Simulation summary

gas-phase dissociation MgEt2⁻ → MgEt⁻ + C2H5 by ωB97M-V//ωB97X-D3(BJ) (remark: not checked against measurements) -> E_diss at 0 K 1.58 eV
gas-phase dissociation TaCl2(NMe2)⁺ → TaCl2 + NMe2⁺ by ωB97M-V//ωB97X-D3(BJ) (remark: not checked against measurements; a ground state's spin is unsure; the ion is taken intact, though it has a lower isomer) -> E_diss at 0 K 6.36 eV
gas-phase dissociation Al(nPr)Cl⁻ → AlCl + nPr⁻ by ωB97M-V//ωB97X-D3(BJ) (remark: not checked against measurements) -> E_diss at 0 K 2.80 eV
gas-phase reaction TiCl(OH)₂⁻ → TiCl(OH) + OH⁻ by ωB97M-V//ωB97X-D3(BJ) (remark: not checked against measurements; a ground state's spin is unsure) -> E_diss at 0 K 3.95 eV
gas-phase dissociation InMe(dmae)⁺ → In(dmae)⁺ + CH3, dmae: 2-dimethylaminoethoxo by ωB97M-V//ωB97X-D3(BJ) (remark: not checked against measurements) -> E_diss at 0 K 2.95 eV
the gas-phase dissociation ZrO(OH)2⁻ → ZrO(OH) + OH⁻ by ωB97M-V//ωB97X-D3(BJ) (remark: not checked against measurements) -> E_diss at 0 K 4.61 eV
gas-phase dissociation nPr⁺ (rearranged) → C2H4⁺ + CH3, parent molecule: propyl radical by ωB97M-V//ωB97X-D3(BJ) (remark: not checked against measurements) -> E_diss at 0 K 4.16 eV
unimolecular decomposition RuOI₂⁻ → O⁻ + RuI₂ in vacuum by ωB97M-V//ωB97X-D3(BJ) (remark: not checked against measurements; unsure, as CCSD(T) disagrees) -> E_diss at 0 K 6.02 eV
gas-phase dissociation SnCl2(OiPr)⁺ → SnCl(OiPr)⁺ + Cl by ωB97M-V//ωB97X-D3(BJ) (remark: not checked against measurements; the ion is at best metastable) -> E_diss at 0 K 2.80 eV
anion bond dissociation (SeF⁻ → F + Se⁻, gas phase) by ωB97M-V//ωB97X-D3(BJ) (remark: not checked against measurements) -> E_diss at 0 K 3.66 eV
removal of one neutral iodine atom from gaseous CHClI⁻ to leave CHCl⁻ by ωB97M-V//ωB97X-D3(BJ) (remark: not checked against measurements) -> E_diss at 0 K 2.73 eV
the gas-phase dissociation Se(OH)(OMe)⁺ → Se(OMe)⁺ + OH by ωB97M-V//ωB97X-D3(BJ) (remark: not checked against measurements) -> E_diss at 0 K 3.13 eV
gas-phase dissociation ZnCl2(NMe3)⁻ → ZnCl(NMe3) + Cl⁻ by ωB97M-V//ωB97X-D3(BJ) (remark: not checked against measurements) -> E_diss at 0 K 1.57 eV
gas-phase dissociation MeNHNH2⁺ → CH3NNH2⁺ + H, parent molecule: methylhydrazine by ωB97M-V//ωB97X-D3(BJ) (remark: not checked against measurements) -> E_diss at 0 K 2.80 eV
unimolecular decomposition NbO(NH₂)₂⁻ → O⁻ + Nb(NH₂)₂ in vacuum by ωB97M-V//ωB97X-D3(BJ) (remark: not checked against measurements) -> E_diss at 0 K 6.90 eV
unimolecular decomposition MoOBr₃⁻ → O⁻ + MoBr₃ in vacuum by ωB97M-V//ωB97X-D3(BJ) (remark: not checked against measurements; unsure, as CCSD(T) disagrees) -> E_diss at 0 K 7.76 eV